First-principles data

At the PBE0 level, 1T-ZrSe2 (space group P-3m1) (remark: the highest of several in any direction) shows a longitudinal optical phonon frequency at the Γ point of 270 cm-1.
According to HSE, wolframite-type magnesium tungstate (space group P2/c, monoclinic) (remark: the highest of several in any direction) has a longitudinal optical phonon frequency at the Γ point of 945 cm-1.
At the r²SCAN level, YbTe (space group Fm-3m) (remark: the same as its TO mode, since it is a metal in this method) shows a longitudinal optical phonon frequency at the Γ point of 116 cm-1. Experimentally, it has a zone-centre LO phonon of 145 cm⁻¹ (IR).
At the B3LYP level, 1T-zirconium disulfide (space group P$\bar{3}$m1, trigonal) (remark: it relaxed far from the starting structure; the highest of several in any direction) shows a longitudinal optical phonon frequency at the Γ point of 342 cm-1.
At the revPBE level, Li2GeO3 (space group Cmc21) (remark: the highest of several in any direction) shows a longitudinal optical phonon frequency at the Γ point of 839 cm-1.
According to HSE06+D3, scheelite-type strontium molybdate (space group I4$_1$/a, tetragonal) (remark: the highest of several in any direction) has a longitudinal optical phonon frequency at the Γ point of 952 cm-1.
According to HSEsol, zircon-type scandium phosphate (remark: the highest of several in any direction) has a longitudinal optical phonon frequency at the Γ point of 1240 cm-1.
At the revPBE level, tetragonal potassium bifluoride (remark: the highest of several in any direction) shows a longitudinal optical phonon frequency at the Γ point of 1644 cm-1.
According to HSE06+D3, ilmenite nickel titanate (remark: D3 may have made this false; the highest of several in any direction) has a longitudinal optical phonon frequency at the Γ point of 807 cm-1.
At the r²SCAN+D3 level, trippkeite (copper(II) metaarsenite) (remark: the highest of several in any direction; with HSE06's ε∞) shows a longitudinal optical phonon frequency at the Γ point of 781 cm-1.
At the revPBE level, gadolinium orthoferrite (GdFeO3) (space group Pnma) (remark: the highest of several in any direction) shows a longitudinal optical phonon frequency at the Γ point of 524 cm-1.
According to BLYP, Aurivillius-phase strontium bismuth niobate (space group Cmc2$_1$, orthorhombic) (remark: the highest of several in any direction) has a longitudinal optical phonon frequency at the Γ point of 819 cm-1.